{"formula": "BaRh₂Zn₃", "sg": "P6/mmm", "xc": "r²SCAN+rVV10", "shear elastic modulus [GPa]": 37, "elastic modulus (E) [GPa]": 99}
{"formula": "BiInO₂", "sg": "P6₃/mmc", "xc": "DFT (PBEsol)", "shear elastic modulus [GPa]": 40, "elastic modulus (E) [GPa]": 109}
{"formula": "NaBeSb", "sg": "P6₃/mmc", "xc": "DFT (r2SCAN)", "shear elastic modulus [GPa]": 27, "elastic modulus (E) [GPa]": 65}
{"formula": "Y2MgRh2", "sg": "P4/mbm", "xc": "DFT (r2SCAN)", "shear elastic modulus [GPa]": 29, "elastic modulus (E) [GPa]": 80}
{"formula": "CdZn₄Te₅", "sg": "P3m1", "xc": "DFT (r2SCAN)", "shear elastic modulus [GPa]": 22, "elastic modulus (E) [GPa]": 56}
{"formula": "ZrPtAl", "sg": "P6̄2m", "xc": "DFT (r2SCAN)", "shear elastic modulus [GPa]": 55, "elastic modulus (E) [GPa]": 149}
{"formula": "NbVO₅", "sg": "P4/nmm", "xc": "DFT (r2SCAN)", "shear elastic modulus [GPa]": 48, "elastic modulus (E) [GPa]": 123}
{"formula": "Sn₃Se₃S", "sg": "P2₁/m", "xc": "r²SCAN+rVV10", "shear elastic modulus [GPa]": 19, "elastic modulus (E) [GPa]": 47}
{"formula": "RaSr₃Ca₄Co₄(PO₄)₈", "sg": "P1", "xc": "r²SCAN+U", "shear elastic modulus [GPa]": 36, "elastic modulus (E) [GPa]": 95}
{"formula": "Y₂Hf₂N₃", "sg": "R3̄m", "xc": "DFT (PBEsol)", "shear elastic modulus [GPa]": 115, "elastic modulus (E) [GPa]": 285}
{"formula": "Ti₂Ni", "sg": "Fd3̄m", "xc": "DFT (r2SCAN)", "shear elastic modulus [GPa]": 51, "elastic modulus (E) [GPa]": 137}
{"formula": "ZrNbTc2", "sg": "Fm-3m", "xc": "DFT (r2SCAN)", "shear elastic modulus [GPa]": 91, "elastic modulus (E) [GPa]": 239}
{"formula": "AcNiSn", "sg": "P2₁/c", "xc": "DFT (r2SCAN)", "shear elastic modulus [GPa]": 24, "elastic modulus (E) [GPa]": 63}
{"formula": "Sc5Se4S", "sg": "I4/m", "xc": "r²SCAN+rVV10", "shear elastic modulus [GPa]": 50, "elastic modulus (E) [GPa]": 127}
{"formula": "Zr₄Ga₃Ge", "sg": "Imm2", "xc": "DFT (r2SCAN)", "shear elastic modulus [GPa]": 82, "elastic modulus (E) [GPa]": 201}
{"formula": "Y₃PdGe₃", "sg": "Imm2", "xc": "DFT (r2SCAN)", "shear elastic modulus [GPa]": 41, "elastic modulus (E) [GPa]": 106}